DFT results

[DFT-HSE06] Mg4Pt2Ag (space group #166), substitutional Cd on the Ag site, 1/4 substitution: density of states within about 0.4 eV of the Fermi level = 0.298 states/eV per atom
[DFT-HSE06] rock-salt zirconium(IV) carbide (space group #225), substitutional Rh on the Zr site, 1/16 substitution: density of states within about 0.4 eV of the Fermi level = 0.194 states/eV per atom
[LAK] Ir15SbSi20 (space group #8): density of states within about 0.4 eV of the Fermi level = 0.175 states/eV per atom
[DFT-PBEsol] DyCu4In (space group F-43m), Zn substituting for In, 1 in 4: density of states within about 0.4 eV of the Fermi level = 1.172 states/eV per atom, spin polarisation near the Fermi level = -73.16 %, net spin moment of the cell = 19.63 μB, largest spin moment on one atom = 4.756 μB
[optB88-vdW] Co2AuTe4 (space group #141), substitutional Ni on the Co site, 1/8 substitution: density of states within about 0.4 eV of the Fermi level = 0.499 states/eV per atom
[WC] ordered PtSe0.5S0.5 (space group #123): density of states within about 0.4 eV of the Fermi level = 0.508 states/eV per atom
[BEEF-vdW] BaPt3As (space group #15), substitutional Au on the Pt site (9-fold site), 1/18 substitution: density of states within about 0.4 eV of the Fermi level = 0.486 states/eV per atom
[DFT-r2SCAN] MnCo2Sn (space group #123), substitutional Ge on the Sn site, dopant: Ge, 12.5%: density of states within about 0.4 eV of the Fermi level = 0.646 states/eV per atom, spin polarisation near the Fermi level = -0.86 %, net spin moment of the cell = 40.42 μB, largest spin moment on one atom = 3.427 μB
[DFT-PBEsol] Pt8Al2Si (space group #2), substitutional Cu on the Pt site (10-fold site), 1/24 substitution: density of states within about 0.4 eV of the Fermi level = 0.407 states/eV per atom
[r2SCAN+SOC] Si2CGe (space group Pmc21), neutral Si vacancy (site 3 of 4), 32-atom cell: density of states within about 0.4 eV of the Fermi level = 0.115 states/eV per atom
[DFT-r2SCAN] Ru3Rh2CoAl6 (space group #71), neutral Rh-site vacancy, periodic cell with 24 atoms: density of states within about 0.4 eV of the Fermi level = 0.347 states/eV per atom
[DFT-HSE06] ordered Hf0.75Zr0.25Ru (space group #47): density of states within about 0.4 eV of the Fermi level = 0.160 states/eV per atom
[r2SCAN+SOC] ordered Sr4As0.5P2.5 (space group #82), neutral H in an interstitial position, periodic cell with 28 atoms: density of states within about 0.4 eV of the Fermi level = 0.733 states/eV per atom
[DFT-HSE06] Ca2Pt4Al3Si (space group #115), neutral Ca-site vacancy, periodic cell with 30 atoms: density of states within about 0.4 eV of the Fermi level = 0.368 states/eV per atom
[DFT-r2SCAN] PuWC2 (space group Pnma): density of states within about 0.4 eV of the Fermi level = 0.624 states/eV per atom, largest spin moment on one atom = 4.452 μB
[vdW-DF-C09] Ca2Rh3P (space group R-3m), neutral Rh vacancy, 24-atom cell: density of states within about 0.4 eV of the Fermi level = 0.492 states/eV per atom